Computed values

Mg2CdZnO4 (space group No. 123), +3% biaxial strain in (001), no Poisson relaxation
functional: SevenNet-l3i5 (machine-learned potential)
remark: without LO-TO splitting
highest optical phonon frequency at Γ: 517 1/cm

TiPt3Si4 (space group No. 6)
functional: DFT-r2SCAN
lattice parameter a: 5.544 angstrom
b: 3.567 angstrom
unit-cell edge length c: 6.193 angstrom
density ρ: 10.11 g/cc
average nearest-neighbour interatomic distance: 2.446 angstrom
β (conventional cell): 90.29 deg

PbCdSSe (space group No. 187), P = 6 GPa
functional: PBE+D3(BJ)
lattice parameter a: 4.584 angstrom
unit-cell edge length c: 12.09 angstrom
density ρ: 6.498 g/cc
average nearest-neighbour interatomic distance: 2.619 angstrom
minimum first-shell coordination distance d_min of S: 2.587 angstrom
longest center-to-vertex distance in the S coordination polyhedron: 2.651 angstrom

BaB6 (space group No. 221), -3.6% biaxial strain in (110), no Poisson relaxation
functional: DFT-PBEsol
strain energy Es: 38.08 meV/atom
mean biaxial stress (tension positive): -16.67 GPa